crystal	symmetry	theory	electron effective mass [m_0]
K4Ag2SbBi	Amm2, No. 38	BEEF-vdW	0.19